DFT results

[HSE] BaCu2SnSe4 (barium copper tin selenide) (#40): calculated lowest direct bandgap = 1.57 eV [expt.: band gap = 1.72 eV (orthorhombic)]
[HSE] MgPr2GeO6 (#148) (remark: 4f levels left out): calculated lowest direct bandgap = 6.24 eV, calculated band gap with SOC = 6.13 eV
[r2SCANh] GaCdSbS (#29): calculated lowest direct bandgap = 1.46 eV, calculated band gap with SOC = 1.34 eV, crystal density = 5.21 g/cc, formation energy with respect to competing phases = 31 meV atom⁻¹
[B3LYP] CuAu-type GaInAs2: calculated lowest direct bandgap = 0.36 eV, crystal density = 5.18 g/cc, formation energy with respect to competing phases = 23 meV atom⁻¹ [expt.: Ga0.5In0.5As (alloy, F-43m): band gap = 0.72 eV (polycrystal, 300 K, direct, n = 5e16 to 2.5e18 cm-3, photoconductivity)]
[HSE] Ga2GeSe (#122): calculated lowest direct bandgap = 1.10 eV, calculated band gap with SOC = 1.01 eV, crystal density = 5.03 g/cc, formation energy with respect to competing phases = -1 meV atom⁻¹
[HSE] In2Ga4O9 (indium gallium oxide) (#12): calculated lowest direct bandgap = 3.62 eV, calculated band gap with SOC = 3.62 eV
[HSE] MgFe2PdO6 (magnesium iron palladium oxide) (#146): calculated lowest direct bandgap = 2.56 eV, crystal density = 5.51 g/cc, formation energy with respect to competing phases = 71 meV atom⁻¹
[HSE] distorted infinite-layer FeCaO2: calculated lowest direct bandgap = 2.48 eV